Computed values

zinc-blende Si0.5Ge0.5, cadmium atom occupying a silicon lattice site (Cd_Si), an ordered alloy, charge 0, spin 1, about C3v symmetry, nucleus: Si with 4 Ge at 2.37 to 2.41 Å, 4.79 Å from the atom with the most spin, mean of 3 alike / PBEsol on HSE06 geometries (remark: the ground state is unsure; probably depends on the cell's size; the isotropic part lacks core polarization) / isotropic HFCC of ²⁹Si -1.64 MHz / axial component b of the ²⁹Si hyperfine tensor (A∥ = a + 2b) -0.95 MHz
Cu2O (space group Pn-3m), Rh on Cu's site / HSE / zero-phonon energy for hole capture at a centre of charge -1 1.52 eV / Franck-Condon shift dFC for capture of a hole by a center of charge -1 0.10 eV / emission peak energy for radiative hole capture in charge state -1 1.42 eV / FWHM at 300 K of the luminescence from hole capture by a centre of charge -1 0.17 eV